{"formula": "In4NPAs2", "sg": "P3m1, trigonal", "case": "-1.5% isotropic strain within the (10-10) plane", "xc": "DFT (r2SCAN)", "near-Fermi-level density of states (DOS, window half-width ≈ 0.2 eV) [states/eV per atom]": 0.065, "E(ε) − E(0) [meV atom⁻¹]": 3.929, "average in-plane stress (tensile positive) [GPa]": -1.762}
{"formula": "NiAgIn4", "sg": "P4/mmm", "case": "at 1.5 GPa", "xc": "HISS", "near-Fermi-level density of states (DOS, window half-width ≈ 0.2 eV) [states/eV per atom]": 0.263}
{"formula": "Sr2ZnSi (strontium zinc silicide)", "sg": "Amm2, orthorhombic", "xc": "PET-OMAD-S (machine-learned potential)", "average volume per atom [Å³/atom]": 28}
{"formula": "AlInO2 (aluminum indium oxide)", "sg": "I4mm, tetragonal", "xc": "HLE17", "remark": "doubtful", "hole effective mass mh* harmonically averaged over directions [m_0]": 0.849}
{"formula": "Ga4Se3S5", "sg": "P1, triclinic", "case": "+2.4% biaxial strain parallel to (001), zero out-of-plane strain", "xc": "DFT (r2SCAN)", "remark": "without LO-TO splitting", "ω_max(Γ) [cm⁻¹]": 401}
{"formula": "MgZn5Se6", "sg": "P3m1", "case": "on the lattice of MgZn5S6", "xc": "DFT (r2SCAN)", "lowest ω_opt(Γ) (< 0 if imaginary) [cm⁻¹]": 17.44, "average electronic part of the relative permittivity": 5.960, "directionally averaged long-wavelength refractive index": 2.441, "Δn (ne − no)": -0.016}
{"formula": "B2CS", "sg": "I-42d, tetragonal", "xc": "hybrid DFT (HSE06)", "calculated bandgap [eV]": 2.2}
{"formula": "Ga3Al2N4P", "sg": "R3m, rhombohedral", "case": "-1% isotropic strain within the (10-10) plane", "xc": "DFT-PBEsol", "remark": "without LO-TO splitting", "ω_max(Γ) [cm⁻¹]": 731}
{"formula": "MoPd4", "sg": "R-3m", "case": "-1.5% biaxial strain in the (0001) plane", "xc": "MEAM (force field)", "remark": "without LO-TO splitting", "ω_max(Γ) [cm⁻¹]": 259}
{"formula": "Hg4Se3Te", "sg": "R3m", "case": "-1.2% biaxial strain in the (11-20) plane", "xc": "DFT (r2SCAN)", "relative change in the (11-20) interplanar spacing [%]": 1.253}
{"formula": "InPS3Se", "sg": "P1, triclinic", "xc": "hybrid DFT (HSE06)", "calculated Eg^dir [eV]": 3.313}
{"formula": "Pb3GeS4", "sg": "R-3m, rhombohedral", "xc": "DFT (LDA)", "average volume per atom [Å³/atom]": 24}
{"formula": "CdPtSn2O6 (cadmium platinum tin oxide)", "sg": "Cmmm, orthorhombic", "case": "+1.5% [001] uniaxial strain", "xc": "DFT (r2SCAN)", "lowest ω_opt(Γ) (< 0 if imaginary) [cm⁻¹]": 64.81}
{"formula": "BaPO3", "sg": "Fm-3m", "xc": "DFT-PBEsol", "formation energy from the elements [eV atom⁻¹]": -2.1}
{"formula": "Sc4ZrO4", "sg": "I4/m", "xc": "SevenNet-0 (machine-learned potential)", "lowest ω_opt(Γ) (< 0 if imaginary) [cm⁻¹]": 143.6}
{"formula": "WMo3C4 (tungsten molybdenum carbide)", "sg": "Pmm2, orthorhombic", "xc": "AM05", "average volume per atom [Å³/atom]": 10}